{"formula": "CsCl-type MgRh", "sg": "Pm-3m", "xc": "DFT-PBEsol", "N(E) within ~0.2 eV of E_F [states/eV per atom]": 0.624, "mean carrier speed at the Fermi energy [10⁵ m/s]": 5.986, "arithmetic mean of the Voigt and Reuss shear moduli [GPa]": 63.00, "E_VRH [GPa]": 162.7, "c11 [GPa]": 186.3, "c12 [GPa]": 101.5}
{"formula": "Li3ZnSn", "sg": "R3m, rhombohedral", "xc": "DFT-PBE", "N(E) within ~0.2 eV of E_F [states/eV per atom]": 0.217}
{"formula": "InGa2Sb2As", "sg": "P3m1, trigonal", "case": "biaxial ε_∥ = +1%, (11-20) plane", "xc": "DFT-PBEsol", "N(E) within ~0.2 eV of E_F [states/eV per atom]": 0.089, "strain energy [meV/atom]": 1.621, "mean in-plane stress (negative in compression) [GPa]": 0.941}
{"formula": "IrPt", "sg": "P4/mmm, tetragonal", "xc": "DFT-r2SCAN", "N(E) within ~0.2 eV of E_F [states/eV per atom]": 1.314, "mean carrier speed at the Fermi energy [10⁵ m/s]": 4.656}
{"formula": "CsCl-type MnV", "xc": "DFT-r2SCAN", "N(E) within ~0.2 eV of E_F [states/eV per atom]": 0.268, "mean carrier speed at the Fermi energy [10⁵ m/s]": 5.845}
{"formula": "NbWZrS6", "case": "2D form, keeping the NbWReS6 lattice", "xc": "DFT-PBE", "N(E) within ~0.2 eV of E_F [states/eV per atom]": 0.421}
{"formula": "AgCuMn2Sb2", "sg": "P-4m2, tetragonal", "case": "biaxial ε_∥ = +0.75%, (001) plane", "xc": "DFT-PBEsol", "N(E) within ~0.2 eV of E_F [states/eV per atom]": 0.543, "highest spin magnetic moment among all atomic sites [μ_B]": 3.565, "strain energy [meV/atom]": 0.431, "mean in-plane stress (negative in compression) [GPa]": 0.622}
{"formula": "PtNiSi2", "sg": "Pmn21, orthorhombic", "case": "under uniaxial strain of +0.75% in the [010] direction", "xc": "DFT-r2SCAN", "N(E) within ~0.2 eV of E_F [states/eV per atom]": 0.255}
{"formula": "TaNbP2", "sg": "Pmm2, orthorhombic", "xc": "DFT (LDA)", "remark": "doubtful", "N(E) within ~0.2 eV of E_F [states/eV per atom]": 0.113}
{"formula": "NiSi", "sg": "Fm-3m, cubic", "xc": "LAK", "N(E) within ~0.2 eV of E_F [states/eV per atom]": 0.603, "mean carrier speed at the Fermi energy [10⁵ m/s]": 7.968}
{"formula": "SbFeCTe", "sg": "Pmn21, orthorhombic", "xc": "DFT-PBEsol", "N(E) within ~0.2 eV of E_F [states/eV per atom]": 0.658, "highest spin magnetic moment among all atomic sites [μ_B]": 1.589}
{"formula": "Sr2TiNbO6", "sg": "P4/mmm, tetragonal", "xc": "DFT-r2SCAN", "N(E) within ~0.2 eV of E_F [states/eV per atom]": 0.200}
{"formula": "VTiTe4", "sg": "P2/m, monoclinic", "xc": "rVV10", "N(E) within ~0.2 eV of E_F [states/eV per atom]": 0.584, "spin polarisation in the vicinity of the Fermi level [%]": 54.71, "highest spin magnetic moment among all atomic sites [μ_B]": 1.375}
{"formula": "Li2In", "sg": "Cmcm, orthorhombic", "xc": "PW91", "N(E) within ~0.2 eV of E_F [states/eV per atom]": 0.284, "arithmetic mean of the Voigt and Reuss shear moduli [GPa]": 19.16, "E_VRH [GPa]": 47.07, "Poisson's ratio (Hill)": 0.228, "polycrystalline longitudinal sound velocity [km/s]": 3.803, "speed of sound (shear waves, polycrystal) [km/s]": 2.256}
{"formula": "Ag2NiSn", "sg": "Pm, monoclinic", "case": "biaxial ε_∥ = +1.2%, (001) plane", "xc": "DFT-PBEsol", "N(E) within ~0.2 eV of E_F [states/eV per atom]": 0.400, "strain energy [meV/atom]": 2.352, "mean in-plane stress (negative in compression) [GPa]": 1.846}
{"formula": "HfZr2TaSi4", "sg": "Pmmm, orthorhombic", "case": "under 4.5 GPa pressure", "xc": "DFT-PBE", "N(E) within ~0.2 eV of E_F [states/eV per atom]": 0.482}
{"formula": "γ-MoC", "sg": "P-6m2, hexagonal", "xc": "DFT-PBE", "N(E) within ~0.2 eV of E_F [states/eV per atom]": 0.217, "mean carrier speed at the Fermi energy [10⁵ m/s]": 5.512, "arithmetic mean of the Voigt and Reuss shear moduli [GPa]": 245.1, "E_VRH [GPa]": 595.5, "c11 [GPa]": 623.8, "c12 [GPa]": 201.6}
{"formula": "ZrTaNb2N4", "sg": "P3m1, trigonal", "xc": "DFT (LDA)", "N(E) within ~0.2 eV of E_F [states/eV per atom]": 0.200}
{"formula": "CrSe2", "case": "2D form, uniaxial strain ε_yy = +1%, y in-plane and ⊥ shortest lattice vector", "xc": "LDA (VWN)", "N(E) within ~0.2 eV of E_F [states/eV per atom]": 0.869, "spin polarisation in the vicinity of the Fermi level [%]": 88.62, "highest spin magnetic moment among all atomic sites [μ_B]": 2.309}
{"formula": "SrSn2", "sg": "P6/mmm, hexagonal", "xc": "DFT-r2SCAN", "N(E) within ~0.2 eV of E_F [states/eV per atom]": 0.450, "c11 [GPa]": 47.04, "c12 [GPa]": 64.90, "c13 [GPa]": 12.93, "c33 [GPa]": 44.35, "c44 [GPa]": 15.82}
{"formula": "Si5C3Ge2", "sg": "Imm2, orthorhombic", "xc": "DFT (LDA)", "N(E) within ~0.2 eV of E_F [states/eV per atom]": 0.148}
{"formula": "PbCaRu2O6", "sg": "I-42m, tetragonal", "xc": "DFT-r2SCAN", "N(E) within ~0.2 eV of E_F [states/eV per atom]": 0.319, "spin polarisation in the vicinity of the Fermi level [%]": -82.60, "highest spin magnetic moment among all atomic sites [μ_B]": 1.418}
{"formula": "Ni2Ge", "sg": "P63/mmc, hexagonal", "xc": "PW91", "N(E) within ~0.2 eV of E_F [states/eV per atom]": 0.609}
{"formula": "α-CsCrCl3", "sg": "P63/mmc", "case": "spins alternating (0001) planes", "measured": "CsCrCl3 (phase not stated): ordered moment = 3.2 μB (for Cr, neutron diffraction)", "xc": "DFT (LDA)", "N(E) within ~0.2 eV of E_F [states/eV per atom]": 1.050, "highest spin magnetic moment among all atomic sites [μ_B]": 3.488}